Simulation summary

r2SCAN gives orthorhombic ordered W₀.₅Mo₀.₅S₂ (Amm2) a powder SHG coefficient of 9.33 pm/V, a maximum SHG coefficient d for parallel pump and harmonic polarizations of 15.2 pm/V and a Miller coefficient of 0.009 pm/V.
r2SCAN predicts that rhombohedral Zn₃ScAlO₆ (R3m) has a powder SHG coefficient of 0.93 pm/V, a maximum SHG coefficient d for parallel pump and harmonic polarizations of 1.16 pm/V and a Miller coefficient of 0.042 pm/V.
r2SCAN predicts that AgGeBO4 (I-4) has a powder SHG coefficient of 2.08 pm/V, a maximum SHG coefficient d for parallel pump and harmonic polarizations of 2.84 pm/V and a Miller coefficient of 0.164 pm/V.
r2SCAN predicts that CdBeTe2 (Cm) has a powder SHG coefficient of 25.7 pm/V, a maximum SHG coefficient d for parallel pump and harmonic polarizations of 44.0 pm/V and a Miller coefficient of 0.101 pm/V.
r2SCAN predicts that monoclinic C₅H₁₀ErNO₈ (P2₁) has a powder SHG coefficient of 0.24 pm/V, a maximum SHG coefficient d for parallel pump and harmonic polarizations of 0.36 pm/V and a Miller coefficient of 0.055 pm/V.
r2SCAN gives monoclinic Na₃B₃O₄(OH)₄ (Cc) a powder SHG coefficient of 0.34 pm/V, a maximum SHG coefficient d for parallel pump and harmonic polarizations of 0.59 pm/V and a Miller coefficient of 0.153 pm/V.
r2SCAN predicts that hexagonal barium gallate (BaGa₂O₄) (P6₃22) has a powder SHG coefficient of 0.00 pm/V and a maximum SHG coefficient d for parallel pump and harmonic polarizations of 0.00 pm/V.
r2SCAN gives ZnGaAlS4 (I-4) a powder SHG coefficient of 9.50 pm/V, a maximum SHG coefficient d for parallel pump and harmonic polarizations of 13.0 pm/V and a Miller coefficient of 0.138 pm/V.